ScGa3Al3N7 (Cm), neutral Al vacancy (V_{Al}) (site 3 of 3), 42-atom cell, from the pure elements by r2SCAN+rVV10 (remark: doubtful: it includes the strain energy of another functional's geometry) => formation energy 9.40 eV
cubic aluminum trifluoride, neutral interstitial He atom (He_{i}), 64-atom cell, Al-rich by rev-vdW-DF2 (remark: doubtful: it includes the strain energy of another functional's geometry) => formation energy 0.17 eV
gallium(III) nitride (P42/mnm), neutral interstitial Cu atom (Cu_{i}), 32-atom cell, Ga-rich by HSE06 (remark: doubtful: it includes the strain energy of another functional's geometry) => formation energy 5.09 eV
Sb2STe2 (P-1), neutral antisite S on the Sb sublattice (S_{Sb}) (next to 2 S and 4 Te), 30-atom cell, from the pure elements by PET-OMat-S+D3(BJ) (machine-learned potential) => formation energy 0.98 eV
Ta2Sn2S7Se (P3m1), neutral antisite S on the Sn sublattice (S_{Sn}) (site 2 of 2), 48-atom cell, from the pure elements by rVV10 => formation energy 2.38 eV
Mg2Rh (I4/mmm), neutral Rh vacancy (V_{Rh}), 27-atom cell, Mg-rich by TPSS (remark: doubtful: it includes the strain energy of another functional's geometry) => formation energy 0.57 eV
Nb4InGaC2 (P-6m2), neutral interstitial Ar atom (Ar_{i}), 32-atom cell, from the pure elements by r2SCAN+SOC (remark: doubtful: it includes the strain energy of another functional's geometry) => formation energy 7.07 eV
MgCu9Sn2 (C2/m), neutral antisite Cu on the Sn sublattice (Cu_{Sn}), 36-atom cell, from the pure elements by HSE06 (remark: doubtful: it includes the strain energy of another functional's geometry) => formation energy 0.26 eV
Hf5Ta2C7 (C2/m), neutral C vacancy (V_{C}) (site 1 of 4), 42-atom cell, from the pure elements by r2SCAN => formation energy 1.54 eV
ZrNb3N4 (P-6m2), neutral antisite Zr on the Nb sublattice (Zr_{Nb}) (site 1 of 2), 32-atom cell, from the pure elements by r2SCAN => formation energy -1.08 eV
MgZr6N (P-1), neutral Zr vacancy (V_{Zr}) (14-fold site), 24-atom cell, from the pure elements by PBEsol => formation energy 2.73 eV
GeSi7 (P-4m2), neutral Ge vacancy (V_{Ge}), 64-atom cell, Ge-rich by MACE-MPA-0 (machine-learned potential) => formation energy 2.47 eV
Ga6Al2N5P3 (Pm), neutral Ga vacancy (V_{Ga}) (site 2 of 6), 32-atom cell, from the pure elements by r2SCAN (remark: doubtful) => formation energy 5.35 eV
Zr3TiMo2N6 (P-1), neutral N vacancy (next to 1 Mo, 2 Ti and 3 Zr), 36-atom cell, from the pure elements by r2SCAN => formation energy 3.64 eV
CaRh6As4 (P-6m2), neutral Rh vacancy (4-fold site), 33-atom cell, from the pure elements by r2SCAN+D3(BJ)-ATM => formation energy 0.97 eV
Al6As5Sb (C222), neutral Al vacancy (next to 3 As and 1 Sb), 24-atom cell, from the pure elements by MACE-MPA-0+D3(BJ) (machine-learned potential) => formation energy 2.54 eV
Li2MgZnN2 (R3m), neutral Mg vacancy (V_{Mg}), 24-atom cell, from the pure elements by PBEsol => formation energy 4.12 eV
MgTiCu4In2 (P4/mmm), neutral Cu vacancy, 32-atom cell, from the pure elements by HSE06 (remark: doubtful: it includes the strain energy of another functional's geometry) => formation energy 0.50 eV
LaYRu4 (F-43m), neutral Ru vacancy (V_{Ru}), 24-atom cell, from the pure elements by PET-OMAD-S (machine-learned potential) => formation energy 0.93 eV
AgIn2Sn2 (I4mm), neutral antisite In on the Ag sublattice (In_{Ag}), 25-atom cell, from the pure elements by r2SCAN => formation energy 0.17 eV
In8P6AsSb (Pm), neutral P vacancy (site 6 of 6), 32-atom cell, from the pure elements by vdW-DF (remark: doubtful: it includes the strain energy of another functional's geometry) => formation energy 1.64 eV
Ba2YbTaO6 (I4/mmm), neutral Ba vacancy (V_{Ba}), 30-atom cell, from the pure elements by PBEsol (remark: doubtful: the cells may be in different spin or electronic states, so their differences needn't come from the stated change) => formation energy 7.64 eV
Ba3PtAs4 (Immm), neutral Ba vacancy (8-fold site), 40-atom cell, from the pure elements by PBEsol (remark: doubtful: it relaxed to a cell whose proportions differ from the given one's by over 8%) => formation energy 3.46 eV
MgIr2O6 (P42/mnm), neutral Ir vacancy (V_{Ir}), 36-atom cell, from the pure elements by MS0 (remark: doubtful: it includes the strain energy of another functional's geometry) => formation energy 5.56 eV